DFT results

Formula, Space group, System, Theory, Remark, E_vac − EF [eV]
Ca2Ni2Zn, Immm, "(100) surface, 6.1 Å film", HSE03, doubtful, 3.2